Computed values

monoclinic Cs2O8S2 [P21/c, monoclinic]; r2SCAN; quadrupole coupling size (S): 13.0 MHz; highest NQR line (S): 6.49 MHz
tetragonal Ca2GaGe4Pt3 [P-4m2, tetragonal]; r2SCAN; quadrupole coupling size (Ga): 22.0 MHz; highest NQR line (Ga): 11.0 MHz